interfacial N dangling bond backed by two Si and one Ga, with F added, in Si3N4 on the polar faces of GaN, a-Si3N4/GaN(0001) Ga-face, interface 1, 1.1 Å into the a-Si3N4
functional: r2SCAN
remark: one site in one model; one charge is only metastable; the glass itself may hold the carrier; a lower structure may be missing; a nearby site is lower; a lower state of another sort isn't counted; the defect moves or rebonds away from this site; the carrier is trapped on other atoms nearby; the same calculation in HSE06 missed its lab check
(+1/0) charge transition level above the VBM of GaN: -0.12 eV

amorphous In-Ga-O with In:Ga = 2:1, O atom (neighbours Ga at 2.04 Å (which has 5 O), In at 2.07 Å (5 O), In at 2.24 Å (4 O), In at 2.27 Å (5 O); 2.57 Å from the defect) at an O vacancy holding one H (charge -1; as H on metal; the missing O was bonded to 4 In; nearest metals In at 2.1 Å, In at 2.2 Å, In at 2.3 Å, In at 2.4 Å and Ga at 2.7 Å)
functional: HSE06 ΔSCF on r2SCAN geometries
remark: not checked against measurements; a learned potential made the glass; it may ionize in a larger cell; metals trap two of the electrons, and in HSE06 such forms are almost never as stable as charge +1; without the cell's charged background, about 0.2 eV higher per unit of positive charge
O 1s core-level binding energy shift relative to the O average in the defect-free film: -0.09 eV

TiN (Fm-3m), P migration by the interstitial mechanism, at rest P takes a site of N and pushes that atom out
functional: r2SCAN+rVV10 + harmonic transition-state theory on rescaled r2SCAN geometries and vibrations
remark: not checked against measurements; the small cell strains the interstitial, raising its energy; the small cell strains the saddle, raising its energy; a lower path may have been missed; most of the impurity would be trapped at vacancies, so a measured diffusivity would be lower
log10 diffusivity (m²/s, T = 100 °C): -31.4
log10 diffusivity (m²/s, T = 400 °C): -20.4
log10 diffusivity (m²/s, T = 800 °C): -15.3
apparent activation energy of the diffusion coefficient at 400 °C: 1.83 eV
log₁₀[D₀/(m² s⁻¹)] at 400 °C: -6.7

In substitutional for Al at the θ-CuAl2 (211) twin boundary, solute swapped for an Al atom 1.5 Å from the plane of the boundary, one per 0.74 nm² of boundary area
functional: r2SCAN
remark: not checked against measurements
energy change on moving the solute from a substitutional site in bulk CuAl2 to the segregation site: -0.05 eV

Mg-substituted InAlP2 (P-4m2, 6.25% of Al atoms replaced, dopant density 6.8×10²⁰ cm⁻³), ordered alloy, neutral dopants in a periodic supercell, undoped r2SCAN lattice parameters, without SOC
functional: TASK on r2SCAN geometries
remark: not checked against measurements
energy of the conduction valley at 0.21 of the way from Γ to Z relative to the band edge in the undoped host: 0.108 eV
doping-induced change in the energy of the electron valley at 0.21 along the Γ→Z line above the conduction band edge: 0.002 eV
energy of the conduction valley at R relative to the band edge in the undoped host: 0.103 eV
variation with doping of E_c,R − E_CBM: -0.014 eV

wurtzite zinc oxide, nitrogen-silver pair (N(O)–Ag(Zn)), charge +1, spin 1/2, about Cs symmetry, nucleus: Zn with 4 O at 1.92 to 2.10 Å, 2.83 Å from the atom with the most spin, mean of 2 alike
functional: DD-PBE0 on HSE06 geometries
remark: this charge is never the stable one; the ground state is unsure; the isotropic part lacks core polarization
⁶⁷Zn Fermi contact parameter a: 10.0 MHz
b(⁶⁷Zn) (hyperfine convention A∥ = a + 2b): 2.08 MHz

interstitial H in amorphous In-Sn-Zn oxide (In:Sn:Zn = 1:1:1), charge +1, as a hydroxyl whose O is bonded to Sn at 2.19 Å, In at 2.26 Å, In at 2.32 Å, with the next O 1.62 Å from H
functional: r2SCAN
remark: a learned potential made the glass; this method's wavenumbers just missed their lab check
harmonic O-H stretching frequency: 3050 cm^-1
O-H bond length: 0.997 Å
q_Bader(H): 0.62 e

amorphous In-Ga oxide (In:Ga = 1:1), O atom (neighbours Ga at 1.90 Å (which has 4 O), In at 2.05 Å (5 O), In at 2.16 Å (5 O); 2.36 Å from the defect) at interstitial H (charge -1; as H on metal; nearest metals Ga at 1.7 Å, In at 1.9 Å, Ga at 2.9 Å, Ga at 3.0 Å and In at 3.5 Å)
functional: r2SCAN
remark: not checked against measurements; a learned potential made the glass; usually not the lowest form at this charge; without the cell's charged background, about 0.2 eV higher per unit of positive charge; with the core hole its sign may differ
initial-state contribution to the O 1s binding energy shift from the average over O atoms in the defect-free film: -0.54 eV
O 1s binding energy shift in the initial-state approximation, relative to the same atom without the defect: -0.89 eV